DFT results

According to r2SCAN, Ca2GaSi (space group Amm2) has a Ca-3d N(EF) per eV per Ca atom of 0.24, a Ga-4s N(EF) per eV per Ga atom of 0.012, a Ga-4p N(EF) per eV per Ga atom of 0.38 and a Si-3p N(EF) per eV per Si atom of 0.19.
At the r2SCAN level, Zr2TiV (space group Fm-3m) shows a Zr-4d N(EF) per eV per Zr atom of 0.46, a Ti-3d N(EF) per eV per Ti atom of 0.79 and a V-3d N(EF) per eV per V atom of 0.32.
According to r2SCAN, PdAgAuBi (space group F-43m) has a Pd-4d N(EF) per eV per Pd atom of 0.16, an Ag-4d N(EF) per eV per Ag atom of 0.035, an Au-5d N(EF) per eV per Au atom of 0.055, a Bi-6s N(EF) per eV per Bi atom of 0.006 and a Bi-6p N(EF) per eV per Bi atom of 0.37.
At the r2SCAN level, Sr3Al2VO9 (space group P-3m1) shows a Sr-4d N(EF) per eV per Sr atom of 0.025, an Al-3p N(EF) per eV per Al atom of 0.004, a V-3d N(EF) per eV per V atom of 0.009 and an O-2p N(EF) per eV per O atom of 0.35.